Computed values

As measured, LaFeO3 (orthorhombic perovskite, Pnma) has a saturation moment per atom of 0.0088 μB (single crystal, in a saturating field, weak ferromagnetic moment of canted antiferromagnet, bulk).
Q: What does GGA-PBEsol give for orthorhombic LaFeO3 (Imma)?
A: The net spin moment is 0.58 μB/atom.

Task: estimate the PBE+U result for orthorhombic LiCrGeO4 (Pnma).
Answer: net spin moment 0.43 μB/atom

Task: estimate the MS2 result for monoclinic Sb2RuAlO6 (C2/m) (under an applied pressure of 12 GPa).
Answer: net spin moment 0.09 μB/atom

Q: What does GGA-PBE give for MnCdTe2 (P-3m1)?
A: The net spin moment is 1.21 μB/atom.

Q: What does DFT-LDA give for MnGeN2 (P3m1) (-2% biaxial strain in the (0001) plane) (remark: not the ground state)?
A: The net spin moment is 0.48 μB/atom.

Q: What does rSCAN give for cubic FeTe (Fm-3m) (remark: not the ground state)?
A: The net spin moment is 1.63 μB/atom.

Task: estimate the GGA-PBE result for tetragonal LaCuCoSn2 (P4/nmm).
Answer: net spin moment 0.00 μB/atom

Q: What does GGA-PBE give for tetragonal La2RuAlO6 (P4/mmm) (under an applied pressure of 3 GPa)?
A: The net spin moment is 0.06 μB/atom.

When Fe (bct, I4/mmm) is measured, the saturation moment per atom is 2.2 μB (40 K, 0.8 nm film on MgO(001), Au capped, polarised neutron reflection).
Task: estimate the vdW-DF-C09 result for Fe (I4/mmm) (+1% biaxial strain in the (001) plane).
Answer: net spin moment 0.00 μB/atom

Q: What does optB88-vdW give for hexagonal BiVSe4 (P-6m2)?
A: The net spin moment is 0.17 μB/atom.

Task: estimate the SCAN result for rhombohedral DyScTe2 (R-3m).
Answer: net spin moment 1.08 μB/atom

Q: What does LAK give for tetragonal CdCoO2 (P-4m2) (+1% strain applied along the [110] axis)?
A: The net spin moment is 0.00 μB/atom.